DFT results

HfBr4 adsorbed on amorphous SiO2 with 4.1 F per nm², coverage 0.69 per nm², intact | r2SCAN+rVV10 (remark: one small patch, and a learned potential made the glass; the surface is metastable, as it has a lower form) | shortest bond from adsorbate Hf to surface F: 2.95 Å | largest change in Br-Hf bond length on adsorption: 0.018 Å
Hf(NMe2)4 adsorbed on fluorinated rutile TiO2(110), with 5.2 terminal F and 5.2 bridging F per nm², molecular adsorbate, areal density 0.87 nm⁻² | r2SCAN+rVV10 (remark: the gap nearly closes, so it's sensitive to the cell and method; the surface is metastable, as it has a lower form; at best metastable, as a reacted form is lower in r2SCAN+rVV10) | shortest bond from adsorbate Hf to surface F: 2.08 Å | largest change in Hf-N bond length on adsorption: 0.240 Å